DFT results

crystal  case  method  remark  result
an O vacancy near the interface of SiO2 on relaxed Si0.25Ge0.75(001)  5.4 Å into the amorphous SiO2 from interface 1, total charge 0, reaction: Si-Si + H2 → Si-H + H-Si  DFT (r2SCAN)  one path at one site in one model; may include a change elsewhere in the stack; not checked against measurements  forward activation energy 2.14 eV; back-reaction barrier, E_b,rev 3.20 eV; energy of the final state relative to the initial state -1.06 eV
a Ga dangling bond (backed by two As and one O) near the interface of Al2O3 on Ga-terminated GaAs(001)  0.8 Å into the GaAs from interface 1, the upper cation-terminated (001) face of GaAs against Al2O3, total charge 0, reaction: among the atoms of Ga• + HF, a step that breaks As-Ga, Al-O and F-H and forms Al-F  r²SCAN+rVV10  one path at one site in one model; a more direct path may be much lower; the start is hardly a minimum; not checked against measurements  forward activation energy 0.00 eV
regular Al-O bond in the near-interface region of Al2O3 on the (001) surface of Si  1.8 Å into the amorphous Al2O3 from interface 1, the upper (001) face of Si against Al2O3, total charge 0, reaction: Al-O + H2O → Al-OH + H-O  hybrid DFT (HSE06)  one path at one site in one model; an end point may not be fully relaxed; more than one step, with one saddle converged; the path dips below its start; not checked against measurements  forward activation energy 0.34 eV
missing N atom near the interface of a Si3N4 film on Si(001)  0.5 Å into the Si from interface 2, total charge +1, reaction: among the atoms of the N vacancy + H2, a step that breaks Si-Si and H-H and forms Si-H, Si-H and Si-H  hybrid DFT (HSE06)  one path at one site in one model; a more direct path may be much lower; not checked against measurements  forward activation energy 0.39 eV; back-reaction barrier, E_b,rev 1.46 eV